trigonal B₆Bi₃PSb₂ (space group P3m1) | DFT (PBEsol) | enthalpy of formation: 0.56 eV atom⁻¹
trigonal Au₃CoIn₃Ni₃ (space group P3m1) | r2SCAN meta-GGA | enthalpy of formation: -0.03 eV atom⁻¹
orthorhombic IrTa₄Zn₃ (space group Pmmm) | OFR2 (remark: doubtful: it includes the strain energy of another functional's geometry) | enthalpy of formation: -0.16 eV atom⁻¹
Zr4NiPd3P4 (space group Fmm2) | rev-vdW-DF2 | enthalpy of formation: -0.59 eV atom⁻¹
monoclinic C₂Ge₂Sn (space group C2/m) | DFT (PBEsol) | enthalpy of formation: 0.61 eV atom⁻¹
FeCl2F6 (space group R-3) | DFT-LDA | enthalpy of formation: -1.59 eV atom⁻¹
rhombohedral Al₂B₃Zr₅ (space group R3̄m) | r2SCAN meta-GGA | enthalpy of formation: -0.41 eV atom⁻¹
trigonal BiCo₂Cu₂In (space group P3m1) | r2SCAN meta-GGA (remark: doubtful: it includes the strain energy of another functional's geometry) | enthalpy of formation: 0.38 eV atom⁻¹
Ta5CoRu5Pt (space group Imm2) | SevenNet-l3i5 (machine-learned potential) | enthalpy of formation: -0.38 eV atom⁻¹
ordered cubic perovskite lead indium niobate | DFT-LDA (remark: doubtful: it includes the strain energy of another functional's geometry) | enthalpy of formation: -2.03 eV atom⁻¹
tetragonal GeInLi₂Sr (space group I4mm) | r2SCAN meta-GGA | enthalpy of formation: -0.43 eV atom⁻¹
hexagonal MgPdZr (space group P6̄2m) | HSE06 hybrid DFT | enthalpy of formation: -0.52 eV atom⁻¹
WMo2Se4Te2 (space group P-6m2) | HSE06+D3(BJ) (remark: doubtful: it includes the strain energy of another functional's geometry) | enthalpy of formation: -0.48 eV atom⁻¹
CoIr3Ge2 (space group P3m1) | PET-OMat-S (machine-learned potential) | enthalpy of formation: -0.07 eV atom⁻¹
rhombohedral AuBiS₂ (space group R3̄m) | PBEsol+D3(BJ) (remark: doubtful: it includes the strain energy of another functional's geometry) | enthalpy of formation: -0.22 eV atom⁻¹
Bi2ScS4I (space group C2/m) | BLYP (remark: doubtful: it includes the strain energy of another functional's geometry) | enthalpy of formation: -0.83 eV atom⁻¹
trigonal AlSiTa (space group P3₁12) | HSE06 hybrid DFT | enthalpy of formation: -0.41 eV atom⁻¹
monoclinic Mo₃Ta₄ (space group C2/m) | DFT (PBEsol) | enthalpy of formation: -0.17 eV atom⁻¹
orthorhombic NbSi₂Ti₃ (space group Cmcm) | PET-OMAD-S (machine-learned potential) | enthalpy of formation: -0.72 eV atom⁻¹
rhombohedral AgAu₂Sn (space group R3m) | BEEF-vdW | enthalpy of formation: 0.01 eV atom⁻¹
rhombohedral I₆PbPd (space group R3̄m) | BEEF-vdW | enthalpy of formation: -0.51 eV atom⁻¹
orthorhombic BaGe₂Sm (space group Cmcm) | PET-OMat-S (machine-learned potential) | enthalpy of formation: -0.69 eV atom⁻¹
cubic Ga₂SeTi₆ (space group Fm3̄m) | DFT (PBEsol) | enthalpy of formation: -0.34 eV atom⁻¹
monoclinic Al₆TaW (space group C2/m) | revTPSS (remark: doubtful: it includes the strain energy of another functional's geometry) | enthalpy of formation: -0.22 eV atom⁻¹
orthorhombic Co₆HfSi₆TaTi (space group Fmm2) | PET-OMat-S (machine-learned potential) | enthalpy of formation: -0.62 eV atom⁻¹
MnBiAsO5 (space group P-1) | SCAN+rVV10 (remark: doubtful: it includes the strain energy of another functional's geometry) | enthalpy of formation: -1.60 eV atom⁻¹
tetragonal Hf₄MoPb₂W (space group P4/mmm) | HSE06 hybrid DFT (remark: doubtful: it includes the strain energy of another functional's geometry) | enthalpy of formation: -0.09 eV atom⁻¹
A15 Cr₃Ir | GAM | enthalpy of formation: 0.14 eV atom⁻¹
tetragonal Cd₅Sn₃ (space group P4/mmm) | AM05 (remark: doubtful: it includes the strain energy of another functional's geometry) | enthalpy of formation: 0.04 eV atom⁻¹
tetragonal N₄TaZr₄ (space group I4/m) | DFT (PBEsol) | enthalpy of formation: -1.71 eV atom⁻¹
rhombohedral HfS₃Se₃Sn₂ (space group R3) | RPA@r2SCAN | enthalpy of formation: -0.83 eV atom⁻¹
monoclinic Cl₄F₂SnTl₂ (space group C2/m) | r2SCAN+rVV10 | enthalpy of formation: -1.68 eV atom⁻¹